Simulation summary

| compound | case | functional | remark | shortest intermolecular In···C distance [angstrom] |
|---|---|---|---|---|
| solid In2(C6H12NO)2(Me)4 (C6H12NO has SMILES CC([O-])=NC(C)(C)C) | molecular crystal, space group P-1, hypothetical packing copied from the Al analogue | rev-vdW-DF2 | - | 4.04 |
| solid In2(C10H22N2O2)(Me)4 (C10H22N2O2 has SMILES CC(C)(C)N([O-])CCN([O-])C(C)(C)C) | molecular crystal, space group C2/c, 2 formula units per primitive cell, hypothetical packing copied from the Ga analogue | rev-vdW-DF2 | the real compound may be bridged, and far less volatile | 3.72 |